DFT results

monoclinic HfO2 (P21/c), N on O's site next to Sr on Hf's site, charge +2, at a 3-fold site of O, C1 symmetry, atom: the defect's N, with 2 O, 3 Hf and 1 Sr as neighbours by DFT-r2SCAN → on-site force constant along the stiffest axis (all other atoms fixed) 42.9 eV/Å², intermediate principal value of the onsite force-constant tensor Φ_ii (all other atoms clamped) 25.8 eV/Å², self-force constant along the softest principal axis with the rest of the lattice frozen 5.20 eV/Å²